Calculated properties

compound, case, method, remark, stable charge state q at E_F = E_V (amorphous InGaZnO4) [e], defect charge state with the Fermi level at the conduction band edge of amorphous InGaZnO4 [e]
an O vacancy with added NH near the interface of amorphous SiO2 on amorphous InGaZnO4, 1.3 Å into the amorphous InGaZnO4 from interface 1, TASK, one site in one model; shallow levels aren't counted; the passivant doesn't stay bonded at the defect; includes a wider rearrangement of the stack, 3, 0.00